* chalcopyrite silver aluminum disulfide: r²SCAN electron density-of-states effective mass 0.25 m_e, m*$_{e}$ along the lightest axis 0.25 m_e, electron effective mass in the heaviest direction 0.25 m_e, vertical energy gap from the conduction band edge to the next band up 0.70 eV, hole density-of-states effective mass 6.30 m_e, effective hole mass m$_{h}$* along the direction of smallest mass 1.87 m_e
* Re$_{2}$B$_{3}$ (R$\bar{3}$m, rhombohedral): r²SCAN atomic volume 9.6 Å³ per atom
* HfSb2 (I4/mcm): r²SCAN ρ$_{calc}$ 9.78 g/cm3, formation energy with respect to competing phases 12 meV atom⁻¹, cohesive energy E$_{c}$ 4.28 eV per atom, DOS at the Fermi level 0.15 per eV per atom
* MgTeO4 (Cmmm): HSE calculated band-gap energy 2.77 eV
* BaCuScSeS$_{2}$ (Cmcm, orthorhombic): r²SCAN atomic volume 22.6 Å³ per atom
* (PCl$_{4}$)(SeCl$_{5}$) (P4/nmm, tetragonal): r²SCAN+D4 ρ$_{calc}$ 2.43 g/cm3, formation energy with respect to competing phases 18 meV atom⁻¹
* CaPdH (Pmma, orthorhombic): r²SCAN net magnetic moment μ 0.00 μB/atom
* Na$_{2}$Hg (P6/mmm, hexagonal): r²SCAN ρ$_{calc}$ 5.36 g/cm3, cohesive energy E$_{c}$ 1.00 eV per atom, DOS at the Fermi level 0.481 per eV per atom
* LaBe (P63/mmc): linear response in PBEsol EPC constant λ 0.39
* In2GeS2 (R-3m): r²SCAN+rVV10 net magnetic moment μ 0.00 μB/atom
* MgIrP (Pmc2$_{1}$, orthorhombic): r²SCAN ρ$_{calc}$ 8.34 g/cm3, formation energy with respect to competing phases 19 meV atom⁻¹, cohesive energy E$_{c}$ 4.76 eV per atom, DOS at the Fermi level 0.41 per eV per atom
* CaInGa (P6$_{3}$mc, hexagonal): r²SCAN atomic volume 24.0 Å³ per atom
* Chevrel-type NaMo$_{6}$S$_{8}$: r²SCAN net transport spin polarization along the majority-spin direction 0.0 %, minimum plasma energy ħω_p over all directions 1.64 eV, maximum plasma frequency over all directions 2.06 eV, bulk resistivity times mean free path, ρ$_{0λ}$ 33.4 10⁻¹⁶ Ω m², ρ$_{0λ}$ along the optimal transport axis 25.9 10⁻¹⁶ Ω m², resistivity × electron MFP, worst axis 39.1 10⁻¹⁶ Ω m²
* tricadmium tellurate (Cd$_{3}$TeO$_{6}$) (P2$_{1}$/c, monoclinic): r²SCAN+rVV10 electron band mass 0.22 m_e
* NiP (Pbca): r²SCAN, from the Fermi surface average Drude plasma frequency 2.56 eV
* K$_{4}$AgGaS$_{4}$ (I222, orthorhombic): r²SCAN ρ$_{calc}$ 2.79 g/cm3, formation energy with respect to competing phases 21 meV atom⁻¹, cohesive energy E$_{c}$ 3.24 eV per atom